{"formula": "Ba2Au6Ge3", "sg": "P-62m", "case": "(10-10) surface, 6.8 Å film", "xc": "PET-OMAD-S (machine-learned potential)", "E_surf [J m-2]": 0.64}
{"formula": "(100) zinc diphosphide surface", "sg": "Pna21", "case": "4.6 Å film", "xc": "PBEsol", "E_surf [J m-2]": 0.61}
{"formula": "V6Mo2Mn", "sg": "C2/m", "case": "(001) surface, 6.3 Å film", "xc": "MACE-MPA-0 (machine-learned potential)", "E_surf [J m-2]": 3.16}
{"formula": "(100) Co2 Ni7 Pt2 surface", "sg": "C2/m", "case": "11.4 Å film", "xc": "PET-OMat-S (machine-learned potential)", "E_surf [J m-2]": 2.56}
{"formula": "Ni2SnSb", "sg": "P-6m2", "case": "(11-20) surface, 5.9 Å film", "xc": "HSE12s", "remark": "doubtful: it includes the strain energy of another functional's geometry", "E_surf [J m-2]": 1.23}
{"formula": "(0001) N3 Rh1 Sr3 surface", "sg": "P63/m", "case": "13.1 Å film", "xc": "r²SCAN", "E_surf [J m-2]": 0.76}
{"formula": "(010) Cs1 S1 Se2 V1 surface", "sg": "P-1", "case": "6.6 Å film", "xc": "r2SCAN+rVV10", "remark": "doubtful: it includes the strain energy of another functional's geometry", "E_surf [J m-2]": 0.34}
{"formula": "(110) As3 Ga1 In2 surface", "sg": "C2221", "case": "17.0 Å film", "xc": "r2SCAN-L", "remark": "doubtful: it includes the strain energy of another functional's geometry", "E_surf [J m-2]": 0.81}
{"formula": "Ta3Mo", "sg": "Immm", "case": "(010) surface, 9.2 Å film", "xc": "r²SCAN", "E_surf [J m-2]": 2.70}
{"formula": "(100) Ca1 Co2 Si2 surface", "sg": "I4/mmm", "case": "5.8 Å film", "xc": "PBEsol", "E_surf [J m-2]": 2.02}
{"formula": "MgHf2S4", "sg": "C2/m", "case": "(110) surface, 10.2 Å film", "xc": "PBEsol", "E_surf [J m-2]": 0.86}
{"formula": "V6Mo", "sg": "C2/m", "case": "(100) surface, 8.9 Å film", "xc": "r2SCAN+SOC", "E_surf [J m-2]": 3.03}
{"formula": "Hf2V3Fe", "sg": "P63/mmc", "case": "(10-10) surface, 4.4 Å film", "xc": "HSEsol", "remark": "doubtful: it includes the strain energy of another functional's geometry", "E_surf [J m-2]": 2.54}
{"formula": "(010) Cu5 Sb1 surface", "sg": "C2/m", "case": "7.5 Å film", "xc": "r2SCAN+SOC", "remark": "doubtful: it includes the strain energy of another functional's geometry", "E_surf [J m-2]": 1.05}
{"formula": "(010) Ag2 Ra1 S4 Sn1 surface", "sg": "I222", "case": "7.2 Å film", "xc": "PET-MAD-S 1.6 (machine-learned potential)", "E_surf [J m-2]": 0.31}
{"formula": "(010) dipotassium ditungstate surface", "sg": "P21/c", "case": "13.7 Å film", "xc": "MACE-MPA-0 (machine-learned potential)", "remark": "doubtful", "E_surf [J m-2]": 0.25}
{"formula": "(100) Bi2 Ca3 H1 Na1 surface", "sg": "Immm", "case": "11.5 Å film", "xc": "PET-OMAD-S (machine-learned potential)", "E_surf [J m-2]": 0.77}
{"formula": "Sn2HgS3", "sg": "I4/mmm", "case": "(100) surface, 5.9 Å film", "xc": "HSE06", "remark": "doubtful: it includes the strain energy of another functional's geometry", "E_surf [J m-2]": 0.41}
{"formula": "(10-11) Au1 Bi4 Pd2 surface", "sg": "R-3m", "case": "7.8 Å film", "xc": "r²SCAN", "E_surf [J m-2]": 0.44}
{"formula": "(100) C5 Ta2 W1 Zr2 surface", "sg": "C2/m", "case": "18.4 Å film", "xc": "HSE06", "remark": "doubtful: it includes the strain energy of another functional's geometry", "E_surf [J m-2]": 3.35}
{"formula": "(100) As1 Ca1 Zn1 surface", "sg": "C2/m", "case": "9.8 Å film", "xc": "r2SCAN+SOC", "remark": "doubtful: it includes the strain energy of another functional's geometry", "E_surf [J m-2]": 1.00}
{"formula": "(10-10) Au1 Ir2 La3 Mg3 surface", "sg": "P-62m", "case": "19.6 Å film", "xc": "r²SCAN", "E_surf [J m-2]": 0.91}
{"formula": "(10-10) Ag5 Cu4 surface", "sg": "P31m", "case": "12.4 Å film", "xc": "PET-MAD-S 1.6 (machine-learned potential)", "E_surf [J m-2]": 1.20}
{"formula": "(100) Ag1 Rb2 Se4 V1 surface", "sg": "Fddd", "case": "5.9 Å film", "xc": "SevenNet-0 (machine-learned potential)", "E_surf [J m-2]": 0.55}